Calculations on Mg3 O4 Zn1 in Pmmm with GGA-PBEsol yield a cell volume per atom of 9 Å^3/atom.

With PET-OMAD-S+D3(BJ) (machine-learned potential), we obtain for Pb2 S1 Te4 Zn3 in R3m a cell volume per atom of 30 Å^3/atom.